First-principles data

ScLaSb (P4/nmm, #129)
functional: r2SCAN+rVV10
electric field gradient V<sub>zz</sub> at Sb: 4.14 ×10²¹ V/m²
EFG asymmetry (Sb): 0.00
Sb quadrupolar coupling constant C<sub>Q</sub> (absolute value): 54.3 MHz
highest-frequency Sb NQR line: 16.3 MHz

Au<sub>3</sub>BaAs (I4mm, #107)
functional: DFT (r2SCAN)
electric field gradient V<sub>zz</sub> at Ba: -2.00 ×10²¹ V/m²
EFG asymmetry (Ba): 0.00
Ba quadrupolar coupling constant C<sub>Q</sub> (absolute value): 11.4 MHz
highest-frequency Ba NQR line: 5.71 MHz
electric field gradient V<sub>zz</sub> at As: 7.35 ×10²¹ V/m²
EFG asymmetry (As): 0.00

Ti<sub>3</sub>ZnLa<sub>2</sub>O<sub>10</sub> (I-4m2, #119)
functional: DFT (r2SCAN)
electric field gradient V<sub>zz</sub> at La: -3.30 ×10²¹ V/m²
EFG asymmetry (La): 0.32
La quadrupolar coupling constant C<sub>Q</sub> (absolute value): 16.4 MHz
highest-frequency La NQR line: 3.49 MHz
electric field gradient V<sub>zz</sub> at Zn: 8.94 ×10²¹ V/m²
EFG asymmetry (Zn): 0.00

inverse spinel NiFe2O4 (Imma)
functional: r2SCAN+U
electric field gradient V<sub>zz</sub> at Ni: 1.38 ×10²¹ V/m²
EFG asymmetry (Ni): 0.16
Ni quadrupolar coupling constant C<sub>Q</sub> (absolute value): 5.40 MHz
highest-frequency Ni NQR line: 2.71 MHz

RhMg<sub>2</sub>Ca<sub>6</sub> (Fm-3m, #225)
functional: DFT (r2SCAN)
electric field gradient V<sub>zz</sub> at Ca: -2.00 ×10²¹ V/m²
EFG asymmetry (Ca): 0.00
Ca quadrupolar coupling constant C<sub>Q</sub> (absolute value): 1.97 MHz
highest-frequency Ca NQR line: 0.423 MHz
electric field gradient V<sub>zz</sub> at Mg: 0.00 ×10²¹ V/m²
electric field gradient V<sub>zz</sub> at Rh: 0.00 ×10²¹ V/m²

BaTaSe3 (P63/mmc)
functional: r2SCAN+rVV10
electric field gradient V<sub>zz</sub> at Ba: 1.08 ×10²¹ V/m²
EFG asymmetry (Ba): 0.00
Ba quadrupolar coupling constant C<sub>Q</sub> (absolute value): 6.17 MHz
highest-frequency Ba NQR line: 3.09 MHz
electric field gradient V<sub>zz</sub> at Ta: -29.3 ×10²¹ V/m²
EFG asymmetry (Ta): 0.00

ZrHfC (P3m1, #156)
functional: DFT (r2SCAN)
electric field gradient V<sub>zz</sub> at Hf: 4.02 ×10²¹ V/m²
EFG asymmetry (Hf): 0.00
Hf quadrupolar coupling constant C<sub>Q</sub> (absolute value): 328 MHz
highest-frequency Hf NQR line: 70.3 MHz
electric field gradient V<sub>zz</sub> at Zr: 0.98 ×10²¹ V/m²
EFG asymmetry (Zr): 0.00

CoSb<sub>3</sub>P<sub>6</sub>O<sub>24</sub> (P1, #1)
functional: r2SCAN+U
electric field gradient V<sub>zz</sub> at Co: 22.9 ×10²¹ V/m²
EFG asymmetry (Co): 0.07
Co quadrupolar coupling constant C<sub>Q</sub> (absolute value): 232 MHz
highest-frequency Co NQR line: 49.8 MHz